A neutral Va_In center in InNaSe₂ in R-3m, No. 166 was studied in r²SCAN+rVV10, where its change of the net moment by a vacancy equals 1 μB.